First-principles data

[r²SCAN+rVV10] monoclinic Al2HfTe5 (space group C2/m, monoclinic): volume per atom = 32.2 A^3/atom
[r²SCAN] tetragonal V2AuGe (space group I4/mmm, tetragonal): magnetization M = 0.00 μB/atom
[r²SCAN] monoclinic BaYGe2 (space group P2_1/c, monoclinic): volume per atom = 28.2 A^3/atom
[r²SCAN+U] DyVO3 (space group Pnma): shear modulus = 90 GPa, E-modulus = 237 GPa
[r²SCAN] rhombohedral Mo2CrB6 (space group R-3m, rhombohedral): magnetization M = 0.00 μB/atom
[r²SCAN] TaMn2Fe6 (space group R-3), (3-1-21) surface: specific surface energy = 2.44 J m-2
[r²SCAN+U] cubic Sr2CuSbO6 (space group Fm-3m, cubic): net magnetic moment per magnetic atom with unconstrained spin directions = 0.00 μ_B
[r²SCAN+rVV10] monoclinic Tl4SnS4 (space group C2/m, monoclinic): E_form = -0.51 eV per atom
[r²SCAN] orthorhombic LaRuSiO5 (space group P2_12_12_1, orthorhombic): ρ = 5.95 g/cm3, formation energy with respect to competing phases = 115 meV per atom, atomization energy per atom = 6.26 eV per atom
[r²SCAN] rhombohedral TlZn2AuO4 (space group R-3m, rhombohedral): volume per atom = 13.8 A^3/atom
[r²SCAN] triclinic BaAlO2(O2) (space group P-1, triclinic): volume per atom = 15.6 A^3/atom
[r²SCAN+U] monoclinic trititanium pentoxide (space group C2, monoclinic): ρ = 4.26 g/cm3; vs expt.: Ti3O5 (C2/m): density = 4.21 g/cm³ (298 K)
[r²SCAN] MnAg2Au2 (space group C2/m): maximum on-site magnetic moment = 4.27 μ_B, volume magnetization μ0M = 0.60 T, abs(P(EF)) = 13 %, energy of the lowest non-ferromagnetic order relative to the ferromagnetic state = 18 meV per magnetic atom
[r²SCAN] monoclinic Mg3Au2Al5 (space group C2/m, monoclinic): E_form = -0.31 eV per atom
[diffusion Monte Carlo on cohesion (with LDA's fixed nodes)] monoclinic aluminum orthoborate (space group C2/c, monoclinic): diffusion Monte Carlo cohesive energy = 6.59 eV per atom
[r²SCAN+U] Li11Cr3Ti4O18 (space group C2/m): ρ = 3.72 g/cm3, formation energy with respect to competing phases = 17 meV per atom
[r²SCAN] monoclinic Ba3Sn3N4 (space group P2_1/c, monoclinic): ρ = 5.32 g/cm3, formation energy with respect to competing phases = 54 meV per atom, atomization energy per atom = 4.07 eV per atom, density of states at the Fermi level = 0.13 per eV per atom
[r²SCAN+U] rhombohedral Fe2GaCrO6 (space group R3, rhombohedral): shear modulus = 100 GPa, E-modulus = 261 GPa
[r²SCAN+rVV10] orthorhombic MnRhBi3 (space group Cmmm, orthorhombic) (remark: with spin-orbit coupling): formation energy with respect to competing phases = 46 meV per atom
[r²SCAN] monoclinic BaRhF5 (space group P2_1/c, monoclinic), no spin: calculated smallest direct gap = 2.39 eV
[r²SCAN] tetragonal Ca3LaCo4N4 (space group P-42m, tetragonal): shear modulus = 52 GPa, E-modulus = 135 GPa
[r²SCAN] tetragonal Al2GeS (space group I-42d, tetragonal): E_form = -0.51 eV per atom
[r²SCAN] monoclinic Cs5Li3Al6TiF30 (space group Cm, monoclinic): E_form = -3.60 eV per atom
[r²SCAN] tetragonal Cr2GaGe (space group P-4m2, tetragonal): magnetization M = 0.60 μB/atom
[r²SCAN+U] Ti2GeO5 (space group Imma): E_form = -2.80 eV per atom
[r²SCAN+rVV10] monoclinic CuAl2SbO6 (space group C2/m, monoclinic): magnetization M = 0.00 μB/atom
[r²SCAN] monoclinic Ga2RuO5 (space group C2/c, monoclinic): magnetization M = 0.00 μB/atom
[r²SCAN] monoclinic NbMn3Os (space group P2_1, monoclinic): E_form = -0.01 eV per atom
[r²SCAN+rVV10] monoclinic CuMgCdInSe4(230) surface (space group Pc, monoclinic): specific surface energy = 0.54 J m-2
[r²SCAN] triclinic MnAuSi2 (space group P1, triclinic): volume per atom = 13.7 A^3/atom
[r²SCAN] orthorhombic LiBe3BO5 (space group Pmn2_1, orthorhombic): E_form = -2.80 eV per atom
[r²SCAN+U] hexagonal Ni2InAlO5 (space group P-6m2, hexagonal): ρ = 5.98 g/cm3, formation energy with respect to competing phases = 227 meV per atom